Crystal  Space group  Theory  Result
YTi4Ir5  P4/mmm, No. 123  r²SCAN  absorptive part of the interband relative permittivity at 0.5 eV 61; absorptive part of the interband relative permittivity at 0.75 eV 40; absorptive part of the interband relative permittivity at 1 eV 38; absorptive part of the interband relative permittivity at 1.25 eV 28; absorptive part of the interband relative permittivity at 1.5 eV 21; absorptive part of the interband relative permittivity at 2 eV 21
ScTiS  P4/nmm, No. 129  r²SCAN  heat of formation -1.36 eV per atom
Rb2NbOF5  I4mm  HSE  computed band gap 6.47 eV
CaYRh2Zn  Imm2, No. 44  r²SCAN  electric field gradient Vzz at Rh -13.4 ×10²¹ V/m²; EFG asymmetry parameter η at the Rh site 0.65; electric field gradient Vzz at Zn 9.00 ×10²¹ V/m²; EFG asymmetry parameter η at the Zn site 0.47; Zn NQCC (absolute value) 26.6 MHz; highest Zn NQR frequency 7.66 MHz
Y2MgPt3Si4  P-4m2, No. 115  r²SCAN  absorptive part of the interband relative permittivity at 3 eV 12; absorptive part of the interband relative permittivity at 5 eV 8.7
Ni3Pt  Imm2, No. 44  r²SCAN  absorptive part of the interband relative permittivity at 3 eV 12; absorptive part of the interband relative permittivity at 5 eV 5.4
HgMo6S8 Chevrel phase  -  r²SCAN  absorptive part of the interband relative permittivity at 3 eV 14; absorptive part of the interband relative permittivity at 5 eV 8.9
hcp Ho  P63/mmc  r²SCAN  average Ho Bader charge 0.01 e
AgPdRhF6  P42nm  r²SCAN  electron eff. mass (ab plane) 7.5 m_0; effective electron mass in the c direction 4.8 m_0
LiPdPtGa  I-4m2, No. 119  r²SCAN  volume 13.5 Å3/atom
ZrPt2Zn2  I4/mmm, No. 139  r²SCAN  computed band gap 0.00 eV
NbWSi4  C2/m  r²SCAN  absorptive part of the interband relative permittivity at 3 eV 18; absorptive part of the interband relative permittivity at 5 eV 23